DFT results

metallic rhodium (Rh) [Fm-3m, no. 225], (111) cleavage through a layer of substitutional Au on Rh sites, 4.0 Au atoms/nm² (1 per 4 primitive surface cells), charge-neutral supercell, cleaved between atomic layers 2.19 Å apart | PBEsol on rescaled r2SCAN geometries (remark: not checked against measurements; may be of another magnetic state) | change in the rigid work of separation per Au atom (from the pure crystal's) -0.94 eV | peak traction (in rigid separation, estimated at r2SCAN's peak opening) 33.4 GPa | relative change in the peak traction (from the pure crystal's, estimated at r2SCAN's peak opening) -11.7 %